[r²SCAN] cubic CuCo4Ti [F-43m]: C11 = 239 GPa, C12 = 146 GPa, C44 = 79.4 GPa
[r²SCAN+rVV10] trigonal BiMg2BaSb [P3m1]: bulk modulus = 39 GPa
[r²SCAN shifted to the HSE06 gap] orthorhombic CuK2P2O7 [Pnma]: direct absorption edge (α = 1 μm⁻¹) = 4.34 eV, computed E_onset − E_g = 0.05 eV, direct absorption edge (α = 10 μm⁻¹) = 4.34 eV, absorption coefficient at 589 nm from direct transitions = 0.00 per μm, ideal solar cell efficiency for a 0.5 μm thick absorber with direct absorption only = 0.0 %
[r²SCAN] CaScIrO6 [P-31c]: atomic volume = 13 Å³ per atom
[r²SCAN] orthorhombic In2Au2Ba [Pnma] (remark: metallic, and in good metals electrons carry most of the heat): Pugh's ductility index (B/G) = 3.20, longitudinal wave velocity = 2.95 km/s, transverse wave speed c_T = 1.39 km/s, mean acoustic wave velocity = 1.56 km/s, T_Debye = 156 K, κ_L,min = 0.36 W/m-K
[r²SCAN+rVV10 shifted to the HSE06 gap] C6H10AuCl [P41]: ordinary refractive index at 589 nm = 1.84, n (E ∥ c, λ = 589 nm) = 1.74
[r²SCAN] trigonal Ti3HfC2 [P-3m1]: (ρλ)_max (worst transport axis) = 28.2 ×10⁻¹⁶ Ω m²
[r²SCAN] rhombohedral Al4IrRuNi2 [R-3m]: unscreened plasma frequency = 5.39 eV, Fermi velocity v_F (rms) = 5.56 ×10⁵ m/s, ρ_0 × λ = 11.0 ×10⁻¹⁶ Ω m², minimum unscreened plasma frequency = 5.17 eV, ħω_p (max) = 5.50 eV, product of bulk resistivity and mean free path (ρ_0λ) along the optimal axis = 10.6 ×10⁻¹⁶ Ω m²
[r²SCAN] tetragonal ZnRuGe4 [I4/mcm]: formation enthalpy = -0.1 eV atom⁻¹
[r²SCAN] Fe6AlGe [P4/mmm]: density = 7.44 g/cm³
[r²SCAN] Yb3Co2H12 [P-3m1]: ε_2 at 3 eV excluding the intraband (Drude) term = 1.8, ε_2 at 5 eV excluding the intraband (Drude) term = 7.0
[r²SCAN] Y2O2(CN2) [P63/mmc]: Pugh's ductility index (B/G) = 4.65, longitudinal wave velocity = 6.26 km/s, transverse wave speed c_T = 2.56 km/s, mean acoustic wave velocity = 2.90 km/s, T_Debye = 359 K, κ_L,min = 1.1 W/m-K